PtPd4Ag2Au2 [Immm] by SCAN+rVV10 -> electronic DOS in a window of about ±0.4 eV centered on the Fermi energy 0.742 states/eV per atom
Zr4RuN2 [Cmcm] by r²SCAN+SOC -> electronic DOS in a window of about ±0.4 eV centered on the Fermi energy 0.453 states/eV per atom
Co3PdNi [Cmcm] by DFT (LDA) -> electronic DOS in a window of about ±0.4 eV centered on the Fermi energy 1.111 states/eV per atom, spin polarisation near the Fermi level -50.20 %, largest on-site spin moment 1.689 μB
YCu7O12 [Im-3], neutral Cu vacancy (6-fold site), 40-site supercell by HSE12 -> electronic DOS in a window of about ±0.4 eV centered on the Fermi energy 0.133 states/eV per atom
Y2AgSn [P4/mmm], Li substituting for Ag, 1 in 8 by DFT-r2SCAN -> electronic DOS in a window of about ±0.4 eV centered on the Fermi energy 0.705 states/eV per atom
Pt3TeSSe4 [P3], neutral Pt on the Se site (site 2 of 2), 27-site supercell by rev-vdW-DF2 -> electronic DOS in a window of about ±0.4 eV centered on the Fermi energy 0.287 states/eV per atom
Mg2HfTiP3N [C2/m] by DFT-r2SCAN -> electronic DOS in a window of about ±0.4 eV centered on the Fermi energy 0.153 states/eV per atom
CaPdAgZn [R3m], Pt substituting for Pd, 1 in 8 by TM -> electronic DOS in a window of about ±0.4 eV centered on the Fermi energy 0.409 states/eV per atom
YPdAs [P4/nmm], Sb substituting for As, 1 in 8 by DFT-r2SCAN -> electronic DOS in a window of about ±0.4 eV centered on the Fermi energy 0.114 states/eV per atom
Nb3Bi [Pm-3n] by DFT (LDA) -> electronic DOS in a window of about ±0.4 eV centered on the Fermi energy 0.700 states/eV per atom
Bi3Te4, sheet by r²SCAN+D4 (remark: doubtful) -> electronic DOS in a window of about ±0.4 eV centered on the Fermi energy 0.420 states/eV per atom
MgLa2Sn9 [P4/mmm], Ga-for-Sn substitution (site 3 of 4), 1 in every 18 substituted by DFT-HSE06 -> electronic DOS in a window of about ±0.4 eV centered on the Fermi energy 0.425 states/eV per atom
AgCuGa [P-6m2], neutral Ag on the Cu site, 36-site supercell by DFT-HSE06 (remark: doubtful) -> electronic DOS in a window of about ±0.4 eV centered on the Fermi energy 0.245 states/eV per atom
ZrInTe [P4/nmm], P-for-Te substitution, 1 in every 8 substituted by DFT-PBEsol -> electronic DOS in a window of about ±0.4 eV centered on the Fermi energy 0.531 states/eV per atom
La2PtNiZn4 [Amm2] by mBEEF -> electronic DOS in a window of about ±0.4 eV centered on the Fermi energy 0.453 states/eV per atom
Pd4Bi4Te3Se [R3] by DFT-r2SCAN -> electronic DOS in a window of about ±0.4 eV centered on the Fermi energy 0.408 states/eV per atom, energy relative to the composition-weighted average of PdBiSe and PdBiTe in their P213 forms 7.740 meV/atom